First-principles data

rock-salt TiC [Fm-3m] by DFT-r2SCAN => electron-phonon resistivity at 300 K along the direction of highest conductivity 11.70 μΩ cm
Nd2NiSb4 [P-4m2] by DFT-r2SCAN => electron-phonon resistivity at 300 K along the direction of highest conductivity 22.74 μΩ cm
Tc-Al compound TcAl [P4/nmm] by DFT-PBEsol => electron-phonon resistivity at 300 K along the direction of highest conductivity 19.32 μΩ cm, electrical resistivity anisotropy ratio (max/min) 1.86, electron-phonon resistivity at 77 K in the Ziman approximation 2.75 μΩ cm, relative temperature coefficient of the electron-phonon resistivity, d(ln ρ)/dT, at 300 K 0.387 % per K, electron mean free time in the Drude model at 300 K 55.3 fs, unscreened plasma energy ħω_p calculated with the PBEsol functional 1.97 eV
thorium antimonide (ThSb2) [P4/nmm] by DFT-r2SCAN => electron-phonon resistivity at 300 K along the direction of highest conductivity 18.29 μΩ cm
barium palladium germanide (BaPdGe) [P2_13] by DFT-PBEsol => electron-phonon resistivity at 300 K along the direction of highest conductivity 52.33 μΩ cm, electrical resistivity anisotropy ratio (max/min) 1.00, electron-phonon resistivity at 77 K in the Ziman approximation 10.33 μΩ cm, relative temperature coefficient of the electron-phonon resistivity, d(ln ρ)/dT, at 300 K 0.349 % per K, electron mean free time in the Drude model at 300 K 21.7 fs, unscreened plasma energy ħω_p calculated with the PBEsol functional 2.08 eV
Mg-Ga compound MgGa [I4_1/a] by DFT-r2SCAN => electron-phonon resistivity at 300 K along the direction of highest conductivity 20.14 μΩ cm
titanium tungsten boride (TiWB2) [Amm2] by DFT-PBEsol => electron-phonon resistivity at 300 K along the direction of highest conductivity 10.13 μΩ cm, electrical resistivity anisotropy ratio (max/min) 1.55, electron-phonon resistivity at 77 K in the Ziman approximation 0.90 μΩ cm, relative temperature coefficient of the electron-phonon resistivity, d(ln ρ)/dT, at 300 K 0.459 % per K, electron mean free time in the Drude model at 300 K 29.0 fs, unscreened plasma energy ħω_p calculated with the PBEsol functional 3.81 eV
Mg4Ag3 [I4/mmm] by DFT-r2SCAN => electron-phonon resistivity at 300 K along the direction of highest conductivity 4.35 μΩ cm
cadmium indium oxide (CdIn5O8) [F-43m] by DFT-PBEsol => electron-phonon resistivity at 300 K along the direction of highest conductivity 33.54 μΩ cm, electrical resistivity anisotropy ratio (max/min) 1.00, electron-phonon resistivity at 77 K in the Ziman approximation 1.82 μΩ cm, relative temperature coefficient of the electron-phonon resistivity, d(ln ρ)/dT, at 300 K 0.456 % per K, electron mean free time in the Drude model at 300 K 17.8 fs, unscreened plasma energy ħω_p calculated with the PBEsol functional 2.87 eV
manganese nickel germanide (Mn3Ni7Ge2) [I4/mmm] by DFT-PBEsol => electron-phonon resistivity at 300 K along the direction of highest conductivity 20.32 μΩ cm, mean spin polarisation of the phonon-limited current 76 %, magnitude of the mean spin polarization P of the phonon-limited conductivity 76 %, largest phonon-limited transport spin polarisation along any direction 79 %
scandium titanium nitride (ScTi5N4) [C2/m] by DFT-r2SCAN => electron-phonon resistivity at 300 K along the direction of highest conductivity 22.76 μΩ cm
Ti2CdN [P63/mmc], spin-orbit: if heavy by DFT-r2SCAN => electron-phonon resistivity at 300 K along the direction of highest conductivity 19.82 μΩ cm, electrical resistivity anisotropy ratio (max/min) 1.47, r2SCAN Ziman electron-phonon resistivity at 77 K, SOC-corrected where applicable 2.22 μΩ cm, temperature coefficient of the phonon-limited resistivity at 300 K (r2SCAN, with any spin-orbit correction) 0.417 % per K, τ_Drude (300 K, r2SCAN, SOC-corrected where applicable) 15.2 fs, ωp (r2SCAN + SOC correction, if any) 3.81 eV
α-ThSi2-type LaSi2 by DFT-PBEsol => electron-phonon resistivity at 300 K along the direction of highest conductivity 19.27 μΩ cm, electrical resistivity anisotropy ratio (max/min) 1.07, electron-phonon resistivity at 77 K in the Ziman approximation 2.60 μΩ cm, relative temperature coefficient of the electron-phonon resistivity, d(ln ρ)/dT, at 300 K 0.385 % per K, electron mean free time in the Drude model at 300 K 8.6 fs, unscreened plasma energy ħω_p calculated with the PBEsol functional 5.32 eV
Zr4CN3 [R-3m] by DFT-PBEsol => electron-phonon resistivity at 300 K along the direction of highest conductivity 13.10 μΩ cm, electrical resistivity anisotropy ratio (max/min) 1.26, electron-phonon resistivity at 77 K in the Ziman approximation 1.07 μΩ cm, relative temperature coefficient of the electron-phonon resistivity, d(ln ρ)/dT, at 300 K 0.450 % per K, electron mean free time in the Drude model at 300 K 7.1 fs, unscreened plasma energy ħω_p calculated with the PBEsol functional 6.98 eV
Sc4GeS2 [I4/mmm] by DFT-PBEsol => electron-phonon resistivity at 300 K along the direction of highest conductivity 33.77 μΩ cm, electrical resistivity anisotropy ratio (max/min) 1.04, electron-phonon resistivity at 77 K in the Ziman approximation 4.52 μΩ cm, relative temperature coefficient of the electron-phonon resistivity, d(ln ρ)/dT, at 300 K 0.378 % per K, electron mean free time in the Drude model at 300 K 13.1 fs, unscreened plasma energy ħω_p calculated with the PBEsol functional 3.28 eV
calcium scandium oxide (Ca5ScO6) [C2/m] by DFT-PBEsol => electron-phonon resistivity at 300 K along the direction of highest conductivity 21.65 μΩ cm, electrical resistivity anisotropy ratio (max/min) 1.27, electron-phonon resistivity at 77 K in the Ziman approximation 0.95 μΩ cm, relative temperature coefficient of the electron-phonon resistivity, d(ln ρ)/dT, at 300 K 0.462 % per K, electron mean free time in the Drude model at 300 K 19.3 fs, unscreened plasma energy ħω_p calculated with the PBEsol functional 3.20 eV
yttrium magnesium sulfide (Y2MgS3) [P-3m1] by DFT-PBEsol => electron-phonon resistivity at 300 K along the direction of highest conductivity 27.47 μΩ cm, electrical resistivity anisotropy ratio (max/min) 9.53, electron-phonon resistivity at 77 K in the Ziman approximation 6.05 μΩ cm, relative temperature coefficient of the electron-phonon resistivity, d(ln ρ)/dT, at 300 K 0.365 % per K, electron mean free time in the Drude model at 300 K 9.9 fs, unscreened plasma energy ħω_p calculated with the PBEsol functional 3.55 eV
barium niobium oxide (BaNb7O9) [P4/mmm] by DFT-PBEsol => electron-phonon resistivity at 300 K along the direction of highest conductivity 25.91 μΩ cm, electrical resistivity anisotropy ratio (max/min) 3.29, electron-phonon resistivity at 77 K in the Ziman approximation 2.81 μΩ cm, relative temperature coefficient of the electron-phonon resistivity, d(ln ρ)/dT, at 300 K 0.422 % per K, electron mean free time in the Drude model at 300 K 13.9 fs, unscreened plasma energy ħω_p calculated with the PBEsol functional 3.23 eV
LaNi4In6 [I-42m] by DFT-r2SCAN => electron-phonon resistivity at 300 K along the direction of highest conductivity 50.17 μΩ cm
hafnium zirconium carbide (Hf2Zr2C3) [C2/c] by DFT-PBEsol => electron-phonon resistivity at 300 K along the direction of highest conductivity 16.53 μΩ cm, electrical resistivity anisotropy ratio (max/min) 1.39, electron-phonon resistivity at 77 K in the Ziman approximation 1.67 μΩ cm, relative temperature coefficient of the electron-phonon resistivity, d(ln ρ)/dT, at 300 K 0.475 % per K, electron mean free time in the Drude model at 300 K 23.5 fs, unscreened plasma energy ħω_p calculated with the PBEsol functional 3.23 eV
silver arsenide (AgAs3) [R-3m] by DFT-PBEsol => electron-phonon resistivity at 300 K along the direction of highest conductivity 19.84 μΩ cm, electrical resistivity anisotropy ratio (max/min) 1.10, electron-phonon resistivity at 77 K in the Ziman approximation 4.18 μΩ cm, relative temperature coefficient of the electron-phonon resistivity, d(ln ρ)/dT, at 300 K 0.345 % per K, electron mean free time in the Drude model at 300 K 3.6 fs, unscreened plasma energy ħω_p calculated with the PBEsol functional 8.18 eV
Sc-Mg-Cu compound ScMg2Cu [I4/mmm], spin-orbit: if heavy by DFT-r2SCAN => electron-phonon resistivity at 300 K along the direction of highest conductivity 19.51 μΩ cm, electrical resistivity anisotropy ratio (max/min) 1.03, r2SCAN Ziman electron-phonon resistivity at 77 K, SOC-corrected where applicable 3.37 μΩ cm, temperature coefficient of the phonon-limited resistivity at 300 K (r2SCAN, with any spin-orbit correction) 0.360 % per K, τ_Drude (300 K, r2SCAN, SOC-corrected where applicable) 11.1 fs, ωp (r2SCAN + SOC correction, if any) 4.74 eV
titanium copper oxide (Ti3CuO) [Cmcm] by DFT-r2SCAN => electron-phonon resistivity at 300 K along the direction of highest conductivity 47.16 μΩ cm
vanadium gallium carbide (V2GaC) [P6_3/mmc] by DFT-r2SCAN => electron-phonon resistivity at 300 K along the direction of highest conductivity 17.50 μΩ cm
Sm3Mg2In [P-3m1] by DFT-r2SCAN => electron-phonon resistivity at 300 K along the direction of highest conductivity 144.28 μΩ cm
barium magnesium germanide (BaMg2Ge2) [I4/mmm] by DFT-r2SCAN => electron-phonon resistivity at 300 K along the direction of highest conductivity 60.31 μΩ cm
V-Mn-Ga compound VMnGa5 [Cmmm] by DFT-PBEsol => electron-phonon resistivity at 300 K along the direction of highest conductivity 51.34 μΩ cm, mean spin polarisation of the phonon-limited current 32 %, magnitude of the mean spin polarization P of the phonon-limited conductivity 32 %, largest phonon-limited transport spin polarisation along any direction 56 %
scandium titanium nitride (Sc2TiN2) [Immm] by DFT-PBEsol => electron-phonon resistivity at 300 K along the direction of highest conductivity 16.98 μΩ cm, electrical resistivity anisotropy ratio (max/min) 3.42, electron-phonon resistivity at 77 K in the Ziman approximation 1.30 μΩ cm, relative temperature coefficient of the electron-phonon resistivity, d(ln ρ)/dT, at 300 K 0.471 % per K, electron mean free time in the Drude model at 300 K 12.6 fs, unscreened plasma energy ħω_p calculated with the PBEsol functional 4.06 eV
yttrium zirconium nitride (YZrN2) [R-3m] by DFT-PBEsol => electron-phonon resistivity at 300 K along the direction of highest conductivity 11.23 μΩ cm, electrical resistivity anisotropy ratio (max/min) 1.12, electron-phonon resistivity at 77 K in the Ziman approximation 0.67 μΩ cm, relative temperature coefficient of the electron-phonon resistivity, d(ln ρ)/dT, at 300 K 0.475 % per K, electron mean free time in the Drude model at 300 K 10.5 fs, unscreened plasma energy ħω_p calculated with the PBEsol functional 6.21 eV
niobium indium carbide (Nb8InC4) [C2/m] by DFT-r2SCAN => electron-phonon resistivity at 300 K along the direction of highest conductivity 43.10 μΩ cm
scandium molybdenum silicide (ScMoSi) [Pnma] by DFT-r2SCAN => electron-phonon resistivity at 300 K along the direction of highest conductivity 21.62 μΩ cm
LiSc3S4 [Cmmm] by DFT-r2SCAN => electron-phonon resistivity at 300 K along the direction of highest conductivity 27.63 μΩ cm